Calculated properties

OH-terminated amorphous TiO2 (4.1 OH nm⁻²), reaction O-H* + Ru(dmbd)(CO)3 → O-Ru(CO)3(dmbd·H)* (Ru(dmbd)(CO)3 = tricarbonyl(2,3-dimethylbutadiene)ruthenium), in-plane cell area 1.46 nm²; r2SCAN+rVV10 (remark: one patch of a glass that a learned potential made); newly formed H-C bond length in the product: 1.08 Å; newly formed Ru-O bond length in the product: 2.25 Å
methylated amorphous SiO2 with 2.8 × 10¹⁴ Si-CH3/cm² and 1.4 × 10¹⁴ OH/cm² (SiOCH model), reaction O-H* + IMe → O* and (IMe·H)* (IMe = 1,3-dimethylimidazol-2-ylidene), in-plane cell area 1.45 nm²; r2SCAN+rVV10 (remark: one patch of a glass that a learned potential made; the slab may have a lower form); newly formed H-C bond length in the product: 1.12 Å